{"formula": "Ag2 Ni1 Pd3 V6", "sg": "No. 12", "xc": "r²SCAN+rVV10", "formation energy per atom [eV per atom]": 0.05}
{"formula": "N3 O1 Y8", "sg": "No. 21", "xc": "optPBE-vdW", "remark": "doubtful: it includes the strain energy of another functional's geometry", "formation energy per atom [eV per atom]": -1.41}
{"formula": "Co2 Ir6 Rh1", "sg": "No. 71", "xc": "MACE-MPA-0 (machine-learned potential)", "formation energy per atom [eV per atom]": 0.01}
{"formula": "PdPt3P2Te6", "sg": "C2/m", "xc": "HSE06", "remark": "doubtful: it includes the strain energy of another functional's geometry", "formation energy per atom [eV per atom]": -0.35}